{"compound": "Al2BPAs2", "space_group": "No. 156", "system": "-0.5% (0001) biaxial strain", "method": "r²SCAN", "ΔE vs. the undeformed cell [meV per atom]": 0.557, "mean in-plane stress (negative in compression) [GPa]": -0.917}
{"compound": "MoSnO4", "space_group": "No. 198", "system": "+3% (001) biaxial strain", "method": "r²SCAN+SOC", "ΔE vs. the undeformed cell [meV per atom]": 3.476, "mean in-plane stress (negative in compression) [GPa]": 0.978}
{"compound": "ordered GaSe0.75S1.25", "space_group": "No. 1", "system": "-1.2% (001) biaxial strain", "method": "PBEsol", "ΔE vs. the undeformed cell [meV per atom]": 1.238, "mean in-plane stress (negative in compression) [GPa]": -0.762}
{"compound": "hexagonal lanthanum(III) oxide", "space_group": "No. 164", "system": "+2% axial strain along [1-100] at fixed cross-section", "method": "vdW-DF-cx", "ΔE vs. the undeformed cell [meV per atom]": 4.367, "uniaxial stress (tension positive) [GPa]": 4.234}
{"compound": "InO (indium monoxide)", "space_group": "No. 139", "system": "+2% equibiaxial strain in (001), other strain components zero", "method": "PET-OMAD-S+D3(BJ) (machine-learned potential)", "ΔE vs. the undeformed cell [meV per atom]": 8.915, "mean in-plane stress (negative in compression) [GPa]": 3.825}
{"compound": "ordered Sc2Se1.5S0.5Te", "space_group": "No. 5", "system": "+1% (010) biaxial strain", "method": "PET-MAD-S 1.6+D3(BJ) (machine-learned potential)", "ΔE vs. the undeformed cell [meV per atom]": 2.020, "mean in-plane stress (negative in compression) [GPa]": 1.228}
{"compound": "Ba3SrNb2O9", "space_group": "No. 164", "system": "-1.2% (0001) biaxial strain", "method": "LDA", "ΔE vs. the undeformed cell [meV per atom]": 2.700, "mean in-plane stress (negative in compression) [GPa]": -2.401}
{"compound": "FeSi-type cobalt monosilicide", "system": "+3% axial strain along [111] at fixed cross-section", "method": "MACE-MPA-0 (machine-learned potential)", "ΔE vs. the undeformed cell [meV per atom]": 12.00, "uniaxial stress (tension positive) [GPa]": 11.37}